CsSnH in P2_1/m / rSCAN (remark: doubtful: it includes the strain energy of another functional's geometry) / ΔE_f: -0.27 eV/atom
CdZn2SSe2 in Cm, +2% uniaxial strain along [100] / Stillinger-Weber (force field) / atomic volume: 23.6 Å³ per atom